With PBE, we obtain for a neutral vacant Al site (site 5 of 5) in ordered W₀.₅Mo₀.₅Al₅ (P312) (36 atoms per supercell) a N(E) within ~0.4 eV of EF of 0.281 states/eV per atom.
With LDA, we obtain for a neutral vacant P site in AlBNP (P6̄m2) (48 atoms per supercell) a calculated widest gap in the density of states around EF of 0.202 eV and a calculated energy gap between occupied and unoccupied states of 0.000 eV.
Calculations on Mn at the Mg position in Mg₂VBr₆ (P3̄1m) (sublattice concentration 1/6) with PBEsol yield a substitution energy E_sub of 2.3 eV.
With rev-vdW-DF2, we obtain for a sheet of 3R-MoSSe (R3m) (2 layers) (remark: doubtful) a valence band maximum below the vacuum level of 4.5 eV.
With PBEsol+D3(BJ), we obtain for InAlO3 (Cc) a calculated minimum direct band gap of 2.252 eV.
Calculations on a neutral P vacancy in a sheet of NiPS3 (30-atom cell) with LDA (remark: doubtful) yield a WF of 5.3 eV.
Calculations on a (112̄0) thin film of MgLu (roughly 10 Å in thickness, outermost Lu sites occupied by Y) with PW91 yield a WF of 2.4 eV.
Calculations on Ni at the Ti position (site 1 of 3) in Ba₂SrTi₃O₉ (P4mm) (sublattice concentration 1/6) with r²SCAN0 yield a calculated energy gap between occupied and unoccupied states of 2.084 eV.